Calculated properties

At the r2SCAN+D3(BJ) level, NbVO5 [P2_1/m, #11] shows a formation energy of -2.64 eV/atom.

At the DFT-HSE06 level, the (1 0 0) facet of Ti3Sn [I4/mmm, #139] (slab thickness = 6.0 Å) (remark: doubtful: it includes the strain energy of another functional's geometry) shows a surface energy of 1.80 J/m2.

At the optB86b-vdW level, SiSn [Pmm2] shows a calculated gap between filled and empty levels of 0.000 eV.

At the DFT-r2SCAN level, the (0 1 0) facet of AgSn5 [Cmmm, #65] (slab thickness = 14.7 Å) shows a mean distance to the nearest neighbour of 3.136 Å, a distance between the film's outermost nuclei of 12.23 Å and a shortest distance between two atoms of 3.091 Å.